* amorphous SiO2 with 4.1 OH per nm², band of the Si-O stretch of O bonded to Hf and Si (mixed with the symmetric Hf-O stretch of O bonded to Hf and Si; the higher in wavenumber of 2 such; one mode per cell) at the reacting site after the step O-H* + O-HfCl3* → (O)2HfCl2* + HCl (earlier: HfCl4 binds at O-H and loses Cl as HCl), 1.5 nm² cell: rev-vdW-DF2 (remark: one small patch, and a learned potential made the glass; the product may have lower forms) average interatomic distance in the bonds that stretch 1.631 Å
* MgO in Fm-3m, B on Mg's site next to a vacancy of O, in its lowest form at each charge: r2SCAN meta-GGA (remark: not checked against measurements) relaxation volume at charge +2, Fermi level at the top of the valence band 5.9 Å^3, trace of the relaxation volume tensor for q = +2, EF at the CBM 25.5 Å^3